We ran r²SCAN+rVV10 on PbTe2 in I4/mcm and found that its shear modulus is 18 GPa and its Young's modulus is 46 GPa.